Formula; Case; Functional; Remark; Result
aqueous Si–Ge oxidation reaction between H2O2 and the SiF3–Ge(SiH3)3 molecular cluster model of SiGe; 3 further explicit waters, etchant at 1 mol/L, multistep oxidation; PBE0-D3(BJ)/SMD//B3LYP-D4; "this method missed its lab check; the change with temperature is unreliable; ωB97M-V's barriers for Ge and SiGe are far above those from measured etch rates"; log₁₀(k_TST/s⁻¹) per bond (80 °C, [etchant] = 1 M) 4.7
water attack that cleaves the Hf–N bond of the oxidized hafnium nitride surface model Hf(OH)3-NH2 in an aqueous medium; 3 further explicit waters, in pure water, hydrolysis; PBE0-D3(BJ)/SMD//B3LYP-D4; "this method missed its lab check; the change with temperature is unreliable; the metal has fewer neighbors than in many solids, so may react far more easily than its film; the metal may hold too few waters; ωB97M-V's barriers on metals are below measured ones"; "log10 of the Eyring rate constant per bond (s⁻¹) in pure water at 80 °C 4.9; log10 of the Eyring rate constant per bond (s⁻¹) in pure water at 160 °C 6.3"
the aqueous cleavage of the Ge-Ge bond of Ge(GeH3)(OH)2-GeH3 (a cluster model of germanium) by HF2⁻; 6 further explicit waters, etchant at 1 mol/L, associative path; LC-ωPBE-D3(BJ)/SMD//B3LYP-D4; "this method missed its lab check; the change with temperature is unreliable; ωB97M-V's barriers for Ge and SiGe are far above those from measured etch rates"; log₁₀(k_TST/s⁻¹) per bond (80 °C, [etchant] = 1 M) -9.2
Si–O bond cleavage by H2O in the aluminum silicate cluster Si(OH)3-OAl(OH)2(H2O) in aqueous solution; 3 further explicit waters, in pure water, associative path; r2SCAN-D4/SMD//B3LYP-D4; "this method missed its lab check; the metal has fewer neighbors than in many solids, so may react far more easily than its film; the metal may hold too few waters; forms with a further bridge, which can be much lower, were left out"; log10 of the Eyring rate constant per bond (s⁻¹) in pure water at 25 °C -0.1
H3PO4 attack on a Si(OSiH3)2(OCH3)-OSiH3 cluster representing SiO2 with Si–O bond rupture in aqueous medium; 3 further explicit waters, etchant at 1 mol/L, associative path; PBE0-D3(BJ)/SMD//B3LYP-D4; "this method missed its lab check; the change with temperature is unreliable; a lower path may exist"; "log₁₀(k_TST/s⁻¹) per bond (80 °C, [etchant] = 1 M) -0.1; log₁₀(k_TST/s⁻¹) per bond (160 °C, [etchant] = 1 M) 0.3"
Si-O cleavage by aqueous HF/H3PO4 in a Si(OSiH3)2(OH)-OH cluster representing SiO2; 3 further explicit waters, etchant at 1 mol/L, its parts already together, associative path; ωB97M-V/C-PCM//B3LYP-D4; "this method missed its lab check; the change with temperature is unreliable"; "log₁₀(k_TST/s⁻¹) per bond (80 °C, [preassociated etchant] = 1 M) 1.0; log₁₀(k_TST/s⁻¹) per bond (160 °C, [preassociated etchant] = 1 M) 1.0"
aqueous cleavage of the Si-Sb bond of SiF3-SbH2 (a cluster model of antimony-doped silicon) by HF; 3 further explicit waters, etchant at 1 mol/L, associative path; PBE0-D3(BJ)/SMD//B3LYP-D4; "this method missed its lab check; the change with temperature is unreliable"; log₁₀(k_TST/s⁻¹) per bond (80 °C, [etchant] = 1 M) 1.5
aqueous etching of the B–O linkage of the cluster B(OH)F-OSi(OH)3, modelling borosilicate glass, by two HF molecules; 3 further explicit waters, etchant at 1 mol/L, its parts already together, associative path; LC-ωPBE-D3(BJ)/SMD//B3LYP-D4; "this method missed its lab check; the change with temperature is unreliable; rough, as its top isn't a saddle; a lower path may exist"; log₁₀(k_TST/s⁻¹) per bond (80 °C, [preassociated etchant] = 1 M) 4.5
reaction Si(SiH3)F2-SiH3 + F⁻ (Si-Si cleavage, aqueous, Si cluster model); no further explicit waters, etchant at 1 mol/L, associative path; LC-ωPBE-D3(BJ)/SMD//B3LYP-D4; "this method missed its lab check; the change with temperature is unreliable; rough, as its top isn't a saddle; with so few waters the barrier may be far off"; log₁₀(k_TST/s⁻¹) per bond (80 °C, [etchant] = 1 M) -0.2
the aqueous cleavage of the Si-C bond of Si(OH)3-CH2F (a cluster model of a low-k film, as made or after a plasma) by water; 3 further explicit waters, in pure water, associative path; ωB97M-V/C-PCM//B3LYP-D4; "this method missed its lab check; the change with temperature is unreliable"; "log10 of the Eyring rate constant per bond (s⁻¹) in pure water at 80 °C -15.5; log10 of the Eyring rate constant per bond (s⁻¹) in pure water at 160 °C -12.0"
Si-Si cleavage step of SiGe etching by aqueous HF (modeled with the SiF3-Si(SiH3)(GeH3)2 cluster); 3 further explicit waters, etchant at 1 mol/L, associative path; PBE0-D3(BJ)/SMD//B3LYP-D4; "this method missed its lab check; the change with temperature is unreliable; B3LYP-D4 and ωB97M-V disagree, so the saddle may be misplaced; a lower path may exist"; log₁₀(k_TST/s⁻¹) per bond (80 °C, [etchant] = 1 M) -1.3
splitting of the Si–O linkage of Si(NH2)2(OH)-OSiH3 (a molecular model of silicon oxynitride) by the H2F3⁻ anion in aqueous media; 3 further explicit waters, etchant at 1 mol/L, associative path; r2SCAN-D4/SMD//B3LYP-D4; "this method missed its lab check; the change with temperature is unreliable; probably overstates the barrier, as another protonated group would leave first"; log₁₀(k_TST/s⁻¹) per bond (80 °C, [etchant] = 1 M) -0.3
the aqueous oxidation of the Si-H bond of SiH(SiH3)2-H (a cluster model of silicon) by H2O2; 2 further explicit waters, etchant at 1 mol/L, multistep oxidation; LC-ωPBE-D3(BJ)/SMD//B3LYP-D4; "this method missed its lab check; the change with temperature is unreliable"; log₁₀(k_TST/s⁻¹) per bond (80 °C, [etchant] = 1 M) -12.2
splitting of the Si–O linkage of Si(NH2)3-OSiH3 (a molecular model of silicon oxynitride) by the H2PO4⁻ anion in aqueous media; 3 further explicit waters, etchant at 1 mol/L, associative path; PBE0-D3(BJ)/SMD//B3LYP-D4; "this method missed its lab check; the change with temperature is unreliable; probably overstates the barrier, as another protonated group would leave first"; "log₁₀(k_TST/s⁻¹) per bond (80 °C, [etchant] = 1 M) -0.9; log₁₀(k_TST/s⁻¹) per bond (160 °C, [etchant] = 1 M) 1.8"
the aqueous oxidation of the Si-Sn bond of SiF3-SnH3 (a cluster model of SiGeSn) by HO2⁻; 3 further explicit waters, etchant at 1 mol/L, multistep oxidation; ωB97M-V/C-PCM//B3LYP-D4; "this method missed its lab check; the change with temperature is unreliable"; log₁₀(k_TST/s⁻¹) per bond (80 °C, [etchant] = 1 M) 6.5
aqueous cleavage of the Si-O bond of Si-OH at a bridgehead of the cage Si(OSiH2O)3SiH (a cluster model of SiO2) by water; 3 further explicit waters, in pure water, associative path; r2SCAN-D4/SMD//B3LYP-D4; "this method missed its lab check; the change with temperature is unreliable"; "log10 of the Eyring rate constant per bond (s⁻¹) in pure water at 80 °C 0.2; log10 of the Eyring rate constant per bond (s⁻¹) in pure water at 160 °C 0.6"
HCl attack on a Cd(OH)(H2O)2-TeH cluster representing CdTe with Cd–Te bond rupture in aqueous medium; 3 further explicit waters, etchant at 1 mol/L, its parts already together, a path on which the metal first binds the new group; PBE0-D3(BJ)/SMD//B3LYP-D4; "this method missed its lab check; the change with temperature is unreliable; the metal has fewer neighbors than in many solids, so may react far more easily than its film; the metal may hold too few waters; ωB97M-V's barriers on metals are below measured ones"; log₁₀(k_TST/s⁻¹) per bond (80 °C, [preassociated etchant] = 1 M) 3.1
breaking of the Si–N bond of SiF2-NH by a water molecule with the aid of H3PO4 in aqueous medium (silicon nitride modeled as the ring cluster SiF2NH(SiH2NH)); 3 further explicit waters, etchant at 1 mol/L, associative path; PBE0-D3(BJ)/SMD//B3LYP-D4; "this method missed its lab check; the change with temperature is unreliable; another path, with a much lower barrier, may be taken instead; ωB97M-V's Si-N barriers are far below those from measured etch rates"; "log₁₀(k_TST/s⁻¹) per bond (80 °C, [etchant] = 1 M) 4.9; log₁₀(k_TST/s⁻¹) per bond (160 °C, [etchant] = 1 M) 6.1"
the aqueous cleavage of the Si-O bond of Si(OSiH3)3-OH (a cluster model of SiO2) by water (helped by H2PO4⁻); 3 further explicit waters, etchant at 1 mol/L, associative path; r2SCAN-D4/SMD//B3LYP-D4; "this method missed its lab check; the change with temperature is unreliable"; "log₁₀(k_TST/s⁻¹) per bond (80 °C, [etchant] = 1 M) 3.1; log₁₀(k_TST/s⁻¹) per bond (160 °C, [etchant] = 1 M) 3.0"
oxidation by aqueous H2SO5 of the Si-Si bond at a (100)-like Si(OH)2-Si edge site of the H-terminated Si10 cage model of silicon; 3 further explicit waters, etchant at 1 mol/L, its parts already together, multistep oxidation; PBE0-D3(BJ)/SMD//B3LYP-D4; "this method missed its lab check; the change with temperature is unreliable"; "log₁₀(k_TST/s⁻¹) per bond (80 °C, [preassociated etchant] = 1 M) 0.6; log₁₀(k_TST/s⁻¹) per bond (130 °C, [preassociated etchant] = 1 M) 0.7"
H3PO4 attack on a Sn(OH)3-OSn(OH)3 cluster representing SnO2 with Sn–O bond rupture in aqueous medium; 6 further explicit waters, etchant at 1 mol/L, a path on which the metal first binds the new group; LC-ωPBE-D3(BJ)/SMD//B3LYP-D4; "this method missed its lab check; the change with temperature is unreliable; the metal has fewer neighbors than in many solids, so may react far more easily than its film; the metal may hold too few waters; ωB97M-V's barriers on metals are below measured ones; forms with a further bridge, which can be much lower, were left out"; "log₁₀(k_TST/s⁻¹) per bond (80 °C, [etchant] = 1 M) 2.6; log₁₀(k_TST/s⁻¹) per bond (160 °C, [etchant] = 1 M) 4.6"
the aqueous cleavage of the Si-Si bond of Si(OSiH3)2(SiH3)-SiH3 (a cluster model of silicon under its native oxide) by F⁻; 3 further explicit waters, etchant at 1 mol/L, associative path; ωB97M-V/C-PCM//B3LYP-D4; "this method missed its lab check; the change with temperature is unreliable; B3LYP-D4 and ωB97M-V disagree, so the saddle may be misplaced"; log₁₀(k_TST/s⁻¹) per bond (80 °C, [etchant] = 1 M) 3.8
breaking of the Hf-O bond in a cluster model of HfO2, HfF3-OHf(OH)3, on reaction with HF2⁻ in the aqueous phase; 3 further explicit waters, etchant at 1 mol/L, a path on which the metal first binds the new group; PBE0-D3(BJ)/SMD//B3LYP-D4; "this method missed its lab check; the change with temperature is unreliable; the metal has fewer neighbors than in many solids, so may react far more easily than its film; the metal may hold too few waters; ωB97M-V's barriers on metals are below measured ones; forms with a further bridge, which can be much lower, were left out"; log₁₀(k_TST/s⁻¹) per bond (80 °C, [etchant] = 1 M) 3.8
Si–O bond-breaking reaction in aqueous H2PO4⁻ etching of SiGe oxide, modeled by the Si(OH)3-OGe(OH)3 cluster; 3 further explicit waters, etchant at 1 mol/L, associative path; r2SCAN-D4/SMD//B3LYP-D4; "this method missed its lab check; the change with temperature is unreliable"; "log₁₀(k_TST/s⁻¹) per bond (80 °C, [etchant] = 1 M) 4.2; log₁₀(k_TST/s⁻¹) per bond (160 °C, [etchant] = 1 M) 4.4"